SiH3(NMe2) adsorbed on hydroxylated wurtzite ZnO(0001), with 5.6 bridging OH per nm², coverage 0.92 per nm², intact
functional: r²SCAN+rVV10
remark: not checked against measurements; the slab has an unscreened polarization field; a bond of the surface opens
ΔE_ads (negative means binding): -1.84 eV

wz-ZnO:Li,Sc with 16.7% Li and 16.7% Sc as percentages of all cation sites, stress-free, one quasi-random Zn32Li8Sc8O48 cell
functional: DFT (LDA)
remark: the same calculation in HSE06 missed its lab check
theoretical electronic band gap (counting any defect levels): 1.45 eV

elementary step Mo(NH)(CO)2* → Mo(CO)2* + NH* on the Mo/N termination of β-Mo2N(001)
functional: harmonic transition-state theory on r²SCAN+rVV10//rev-vdW-DF2
remark: the same calculation in rev-vdW-DF2 missed its lab check on barriers
base-10 logarithm of the forward reaction rate constant in s⁻¹ at 200 °C: 5.0
base-10 logarithm of the forward reaction rate constant in s⁻¹ at 300 °C: 6.5
base-10 logarithm of the forward reaction rate constant in s⁻¹ at 400 °C: 7.5

AlIr (No. 221), isolated [110] wire in vacuum, 0.8 nm in diameter,, 16 atoms per repeat, as Al8Ir8
functional: PBEsol + non-self-consistent spin-orbit coupling on rescaled r²SCAN geometries
electronic density of states at the Fermi energy, N(EF): 0.337 states/(eV atom)

bare monoclinic-phase HfO2 (-111) substrate, C atom (bonded to O and 2 C) of intact adsorbed hexafluoroacetylacetone (enol), coverage 0.76 per nm²
functional: PBEsol ΔSCF on r²SCAN+rVV10 geometries
remark: its lab check passed, but had no case like this; at best metastable, as a reacted form is lower
BE(C 1s) relative to E_vac of the surface prior to adsorption (single-line experimental calibration): 292.17 eV

gas-phase ion-pair formation e⁻ + iBu → C3H6⁺ + CH3⁻ + e⁻, parent molecule: isobutyl radical
functional: B2GP-PLYP-D3(BJ)//ωB97X-D3(BJ)
remark: not checked against measurements
Eth (thermochemical, 0 K): 10.41 eV

zincblende InP (No. 216), Be_In, charge -1, no free-carrier scattering
functional: r²SCAN + T-matrix and Boltzmann transport
remark: this method missed its lab check on dopants that give free carriers; the defect's scattering is probably a little low
lattice contribution to the thermal conductivity at room temperature with 1 × 10¹⁷ defects per cm³: 64.1 W/(m·K)
lattice thermal conductivity at room temperature for a defect concentration of 1 × 10¹⁸ cm⁻³: 63.0 W/(m·K)
phonon thermal conductivity at room temperature and a defect density of 1 × 10¹⁹ cm⁻³: 54.8 W/(m·K)
phonon thermal conductivity at room temperature and a defect density of 1 × 10²⁰ cm⁻³: 30.1 W/(m·K)
phonon heat conductivity for 1 × 10²¹ defects per cubic centimeter at room temperature: 11.8 W/(m·K)

diamond cubic Si (No. 227), Ta_Si, charge 0, spin 1/2, about D2d symmetry, nucleus: Si with 4 Si at 2.36 Å, 8.04 Å from the atom with the most spin, mean of 8 alike
functional: PBEsol on HSE06 geometries
remark: the isotropic part lacks core polarization
²⁹Si a_iso: -2.20 MHz
²⁹Si dipolar hyperfine coupling T (A∥ = a_iso + 2T): -0.11 MHz

amorphous SiO2 with 4.1 OH per nm², reaction O-[C6H12BO2]* + MoCl5 → O-MoCl4* + [C6H12BO2]Cl at a full inhibitor layer of pinacolborane (bound by HBpin + H* → BC6H12O2* + H2; 2.8 per nm²), less one molecule per cell,, 1.45 nm² cell
functional: rev-vdW-DF2//r²SCAN+rVV10
remark: not checked against measurements; one patch of a glass that a learned potential made; the slab has a lower form
transition-state energy referenced to the reactants at infinite separation: 1.20 eV
surface reaction barrier starting from the adsorbed state: 1.87 eV
ΔEr for forming the adsorbed products from the non-interacting reactants: 0.36 eV
reaction energy from the separated reactants to the separated products: 1.00 eV

Ca5Hg3 (No. 140), r2SCAN structure
functional: PBEsol + Boltzmann transport with a constant mean free path
remark: the same calculation in r2SCAN missed its lab check
effective carrier density derived from the magnitude of the averaged Hall coefficient at 295 K: 4.62 ×10²² cm⁻³
Hall mobility per nm of mean free path at 295 K: 0.600 cm2/V·s

otherwise hydrogen-terminated Si(001) 2x1 surface, reaction AsH2* + H* → AsH* + H2(g) (elimination from an adsorbed fragment; the group's H leaves with the other site's H) at neighbouring atoms of two dimers in one row (Ge-AsH2 and Ge-H), 2.36 nm² cell
functional: r²SCAN+rVV10
remark: not checked against measurements
energy of reaction to the separated products: 1.02 eV

an isolated pair of neutral O and Os atoms, lowest electronic state found, relative to the separate atoms
functional: scalar-relativistic PBE0
remark: not checked against measurements
interaction energy at a separation of 0.5 Å: 895.9 eV
interaction energy at a separation of 0.6 Å: 485.1 eV
interaction energy at a separation of 0.7 Å: 264.6 eV

bare W(110), reaction C4H11OSi* → CH3* + C3H8OSi* at a full inhibitor layer of methoxytrimethylsilane (bound by SiMe3(OMe) → SiC4H11O* + ½ H2; 2.7 per nm²), 1.48 nm² cell
functional: r²SCAN+rVV10
remark: this method missed its lab check on layers' densities and losses; a product that is written as adsorbed lies loose; other bonds change too; some of the layer's molecules broke further as it was packed; the products may lie far above their lowest places
reaction energy with products adsorbed: 0.24 eV

nitrogen-on-oxygen substitutional defect in InGaZnO4 (amorphous, low density, 5.53 g/cm³), at an O site originally bonded to Ga at 1.87 Å, In at 2.11 Å, In at 2.24 Å, In at 2.42 Å
functional: HSE06 (relaxed in HSE06)
remark: a learned potential made the glass; not checked against measurements, and a related check on crystals missed; one site in one model
V_O filling energy per ½N2 (charge 0 vacant, -1 occupied, εF at the CBM, negative if energy is released): 0.31 eV
V_O filling energy per ½N2 (charge +2 vacant, -1 occupied, εF at the CBM, negative if energy is released): 0.14 eV

N on O's site in amorphous In-Ga-Zn oxide (In:Ga:Zn = 4:1:1), at an O site originally bonded to In at 2.14 Å, In at 2.18 Å, In at 2.24 Å, In at 2.40 Å, Fermi level at the conduction band minimum, against ½N2 and ½O2
functional: HSE06 (relaxed in HSE06)
remark: a learned potential made the glass; not checked against measurements, and a related check on crystals missed; one site in one model
energy of formation for charge state +1: 5.44 eV
energy of formation for charge state 0: 4.80 eV
energy of formation for charge state -1: 4.17 eV

bare TiN(100) surface, bis(ethylcyclopentadienyl)ruthenium adsorbed on a full inhibitor layer of methanethiol (bound by MeSH → CH3S* + ½ H2; 6.2 per nm²), less one molecule per cell,, 1.78 nm² cell
functional: transition-state theory on optB88-vdW//r²SCAN+rVV10
remark: not checked against measurements; with estimated vibrations
activation energy of non-dissociative desorption at 250 °C (Arrhenius): 0.73 eV
log10 of the rate coefficient for molecular desorption in s⁻¹ at 150 °C: 9.6
log10 of the rate coefficient for molecular desorption in s⁻¹ at 250 °C: 11.2
log10 of the rate coefficient for molecular desorption in s⁻¹ at 350 °C: 12.4